Compound & Symmetry & System & Theory & Remark & Result \\
\hline
Ba3Ca & Pm-3m, cubic & lattice fixed to that of Ba3Sr & r²SCAN & - & density of states within about 0.2 eV of the Fermi level 1.604 states/eV per atom; mean Fermi velocity 1.891 10⁵ m/s; Drude plasma energy (mean over directions) 1.767 eV; resistivity times mean free path, ρλ (mean over directions) 44.79 10⁻¹⁶ Ω m² \\
Cu4FeS4 & I-42m, tetragonal & +3% [001] uniaxial strain & HSE06 & - & density of states within about 0.2 eV of the Fermi level 0.270 states/eV per atom; spin polarisation near the Fermi level 91.62 %; largest spin moment on one atom 3.610 μB; energy relative to the unstrained cell 2.834 meV/atom; uniaxial stress, positive in tension 1.760 GPa \\
SSe3SnW & P3m1, trigonal & lattice fixed to that of TiWSSe3 & SCAN & - & density of states within about 0.2 eV of the Fermi level 0.211 states/eV per atom \\
α-Sn & Fd-3m, cubic & -3% [110] uniaxial strain & LDA & - & density of states within about 0.2 eV of the Fermi level 0.089 states/eV per atom \\
Ca2IrGaN & P4/mmm & - & r²SCAN & - & density of states within about 0.2 eV of the Fermi level 0.476 states/eV per atom \\
AgGa2Hf & P4/mmm, tetragonal & - & LDA & - & density of states within about 0.2 eV of the Fermi level 0.314 states/eV per atom \\
La2SbSe & R-3m, rhombohedral & - & PBEsol & - & density of states within about 0.2 eV of the Fermi level 0.444 states/eV per atom; mean Fermi velocity 5.468 10⁵ m/s; shear modulus (Hill average) 34.97 GPa; Young's modulus (Hill average) 89.14 GPa; elastic constant C11 111.4 GPa; elastic constant C12 34.92 GPa \\
Cu2STe & P-4m2, tetragonal & - & LDA & - & density of states within about 0.2 eV of the Fermi level 0.621 states/eV per atom; mean Fermi velocity 4.739 10⁵ m/s; shear modulus (Hill average) 10.21 GPa; Young's modulus (Hill average) 29.52 GPa; elastic constant C11 102.3 GPa; elastic constant C12 75.94 GPa \\
Se2Te2TiZr & P2/m, monoclinic & - & rVV10 & - & density of states within about 0.2 eV of the Fermi level 0.316 states/eV per atom; shear modulus (Hill average) 19.69 GPa; Young's modulus (Hill average) 49.21 GPa; Poisson's ratio (Hill average) 0.250 \\
C4PbSi4Sn & P3m1, trigonal & lattice fixed to that of GeSi4C4Sn & r2SCAN-L & - & density of states within about 0.2 eV of the Fermi level 0.341 states/eV per atom \\
TiPtGa & P63/mmc & - & BEEF-vdW & - & density of states within about 0.2 eV of the Fermi level 0.650 states/eV per atom \\
Nb2MoRu & Fm-3m & - & mBEEF & - & density of states within about 0.2 eV of the Fermi level 0.472 states/eV per atom; mean Fermi velocity 3.900 10⁵ m/s \\
Sc2Fe2Al & Immm & - & PBEsol & - & density of states within about 0.2 eV of the Fermi level 0.904 states/eV per atom; spin polarisation near the Fermi level -22.90 %; shear modulus (Hill average) 45.14 GPa; Young's modulus (Hill average) 120.0 GPa; largest spin moment on one atom 0.593 μB; Poisson's ratio (Hill average) 0.329 \\
LiY4Zn & P4/mmm, tetragonal & - & r²SCAN & - & density of states within about 0.2 eV of the Fermi level 1.209 states/eV per atom \\
Cd3S2Se & Immm & - & PBEsol & - & density of states within about 0.2 eV of the Fermi level 0.175 states/eV per atom; shear modulus (Hill average) 35.74 GPa; Young's modulus (Hill average) 93.27 GPa; Poisson's ratio (Hill average) 0.305; longitudinal speed of sound in a polycrystal 4.446 km/s; transverse speed of sound in a polycrystal 2.354 km/s \\
TaIr2B4 & Immm & - & rVV10 & - & density of states within about 0.2 eV of the Fermi level 0.186 states/eV per atom \\
PbSn & R-3m, rhombohedral & -3% [1-100] uniaxial strain & r2SCAN+SOC & - & density of states within about 0.2 eV of the Fermi level 0.141 states/eV per atom \\
AuPd2Sr & R-3m, rhombohedral & - & rev-vdW-DF2 & - & density of states within about 0.2 eV of the Fermi level 0.414 states/eV per atom; mean Fermi velocity 7.152 10⁵ m/s \\
S2Se4SnTi2 & C2, monoclinic & - & rVV10 & - & density of states within about 0.2 eV of the Fermi level 0.338 states/eV per atom \\
AlIn3NSb3 & Amm2, orthorhombic & - & HSE12s & - & density of states within about 0.2 eV of the Fermi level 0.161 states/eV per atom \\
PdPtRhY & Pmmm, orthorhombic & - & LDA & - & density of states within about 0.2 eV of the Fermi level 1.031 states/eV per atom; mean Fermi velocity 3.487 10⁵ m/s \\
Si2GeSn & P3m1 & -3% biaxial strain in the (10-10) plane, other dimensions held & HSE06 & - & density of states within about 0.2 eV of the Fermi level 0.070 states/eV per atom \\
B2 CoTi & Pm-3m, cubic & sheared by +2.25% between the [001] and [110] axes & r2SCAN+rVV10 & - & density of states within about 0.2 eV of the Fermi level 0.598 states/eV per atom; mean Fermi velocity 4.209 10⁵ m/s; spin polarisation near the Fermi level 65.99 %; largest spin moment on one atom 1.362 μB; energy relative to the unstrained cell 1.923 meV/atom; shear stress 2.102 GPa \\
HgTi & P4/nmm, tetragonal & - & PBEsol & doubtful & density of states within about 0.2 eV of the Fermi level 0.802 states/eV per atom; mean Fermi velocity 3.459 10⁵ m/s \\
CaMgPt2Sr & Imm2, orthorhombic & lattice fixed to that of SrCaPt2Ga & HISS+SOC & - & density of states within about 0.2 eV of the Fermi level 0.329 states/eV per atom \\
Cd2ZnZr2 & I4/mmm, tetragonal & - & N12 & - & density of states within about 0.2 eV of the Fermi level 0.705 states/eV per atom \\
GaInTiZn & Pmmm, orthorhombic & - & HSE06 & - & density of states within about 0.2 eV of the Fermi level 0.239 states/eV per atom; mean Fermi velocity 8.144 10⁵ m/s; shear modulus (Hill average) 60.88 GPa; Young's modulus (Hill average) 152.2 GPa; Poisson's ratio (Hill average) 0.250; longitudinal speed of sound in a polycrystal 4.989 km/s \\
CSi3 & C2/m, monoclinic & ε_biax = +0.75% in the (001) plane & r2SCAN-L & - & density of states within about 0.2 eV of the Fermi level 0.246 states/eV per atom \\
GaLi3 & Fm-3m, cubic & 3 GPa & LDA & - & density of states within about 0.2 eV of the Fermi level 0.360 states/eV per atom; mean Fermi velocity 8.533 10⁵ m/s \\
Au3MoZn2 & P4/mmm, tetragonal & - & LDA (VWN) & - & density of states within about 0.2 eV of the Fermi level 0.435 states/eV per atom \\
LiNPdSr2 & P4/mmm, tetragonal & - & LDA & - & density of states within about 0.2 eV of the Fermi level 0.150 states/eV per atom \\
Al5CuNbTi & P4/mmm, tetragonal & - & vdW-DF-C09 & - & density of states within about 0.2 eV of the Fermi level 0.731 states/eV per atom \\